Simulation summary

r2SCAN+rVV10 run on alpha-cristobalite SiO₂ (101) surface carrying 4.9 × 10¹⁴ single silanols/cm², band of the antisymmetric C-H stretch of CH3 bonded to Ga (4 modes per cell) at the reacting site after the step Hf-O-H* + GaMe3 → Hf-O-GaMe2* + CH4 (earlier: HfCl4 binds at O-H and loses Cl as HCl, then H2O replaces the grafted group's Cl with OH, releasing HCl (three times)), supercell cross-section 1.6 nm² (remark: the product may have lower forms) finished: mean length of the stretching bonds = 1.093 Å, Cartesian force constant between the bond's two atoms (along the bond) = 30.4 eV/Å²